DFT results

| Crystal | Case | Functional | Remark | Result |
|---|---|---|---|---|
| SiOCH model surface of methylated a-SiO2 (2.8 Si-CH3/nm², 1.4 OH/nm²) | reaction Ru(dmbd)(CO)3 → Ru(dmbd)(CO)2* + CO (Ru(dmbd)(CO)3 = tricarbonyl(2,3-dimethylbutadiene)ruthenium) at a full inhibitor layer of bis(dimethylamino)dimethylsilane (bound by SiMe2(NMe2)2 + H* → SiC4H12N* + C2H7N; 0.7 per nm²), 1.45 nm² cell, gas at 10 Pa | transition-state theory on ωB97M-V//r2SCAN+rVV10 | not checked against measurements; a spectator ligand has slipped on or left its metal; from a constrained structure, not a true saddle; one patch of a glass that a learned potential made; the constraint may raise the top; the slab may have a lower form; the true top may be higher; with estimated vibrations | lg(r_net / s⁻¹) per site, competing pathways excluded, T = 150 °C -26.5; lg(r_net / s⁻¹) per site, competing pathways excluded, T = 250 °C -21.8; lg(r_net / s⁻¹) per site, competing pathways excluded, T = 350 °C -18.5 |
| InGaZnO4 (amorphous, quench rate = 3 K/ps) | Zn atom (neighbours O at 1.93, 2.01 and 2.11 Å; H at 1.78 Å; nearest metal Ga at 2.79 Å; 1.66 Å from the defect) at an O vacancy holding one H (charge -1; as H on metal; the missing O was bonded to 2 In, 1 Ga and 1 Zn; nearest metals Zn at 1.7 Å, Ga at 1.7 Å, In at 2.0 Å, In at 2.3 Å and Zn at 3.2 Å) | r2SCAN ΔSCF | not checked against measurements; a learned potential made the glass; it may ionize in a larger cell; metals trap two of the electrons, and in HSE06 such forms are almost never as stable as charge +1; without the cell's charged background, about 0.2 eV higher per unit of positive charge | Zn 2p XPS binding energy shift vs. the mean over Zn atoms in the defect-free film 0.10 eV |
| 2-atom Al cluster on Ru(0001), with a full layer of H in fcc hollows | lowest form found, unreacted with the surface | RPBE | the same calculation in r2SCAN+rVV10 missed its lab check; rests on an intact structure that is metastable against reacting with the surface | energy per atom to break the cluster up completely into isolated adatoms on the surface 0.34 eV; E_detach (one atom to an isolated adatom) 0.69 eV; formation energy per atom relative to the bulk metal 0.48 eV; binding energy per atom relative to free atoms (positive = bound) 2.68 eV |